Calculated properties

RPBE run on a 4-atom Nb cluster on bare TiN(111), ending in Ti, lowest form found, unreacted with the surface (remark: the same calculation in r2SCAN+rVV10 missed its lab check; the slab's magnetism may be an artefact) finished: E_form per atom (vs. bulk metal) = 0.62 eV, E_bind per atom, free-atom reference (positive = stable) = 5.76 eV, energy cost of dividing into two surface-bound clusters with 2 and 2 atoms = 0.72 eV
PBEsol run on W_6 adsorbed on pristine rutile TiO2(110), lowest-energy geometry found, no chemical reaction with the support (remark: the same calculation in r2SCAN+rVV10 missed its lab check; the program warned about an electronic state; depends on the slab's thickness) finished: E_form per atom (vs. bulk metal) = 2.35 eV, E_bind per atom, free-atom reference (positive = stable) = 6.79 eV
r2SCAN+rVV10 run on Pd_5 on the (101) surface of α-cristobalite SiO2 bearing 4.9 F atoms per nm², lowest-energy geometry found, no chemical reaction with the support (remark: this method missed its lab check; this method wrongly makes the bulk metal magnetic) finished: E_form per atom (vs. bulk metal) = 2.21 eV